compound; symmetry; system; theory; result
ordered AuBTe0.25S0.25Se1.5; P1, triclinic; -; PET-OMAD-S (machine-learned potential); heat of formation 0.04 eV per atom
Sc3Hf2ZrRu3Ir3; Imm2, orthorhombic; -2.25% (010) biaxial strain; MACE-MPA-0 (machine-learned potential); volume per atom 16.6 Å3/atom